Simulation summary

Compound & Symmetry & Case & Method & Typical d$_{NN}$(Al–Al) [angstrom] & Typical nearest-neighbor distance from Al to Ni [angstrom] & Typical d$_{NN}$(Ni–Ni) [angstrom] \\
\hline
cubic Ni$_{3}$Al & Pm$\bar{3}$m, No. 221 & random distribution of Al on the Ni sublattice, 5.8 per 100 lattice sites, or 8% of the Ni sites, begun with parallel moments & DFT-PBEsol & 2.65 & 2.41 & 2.47 \\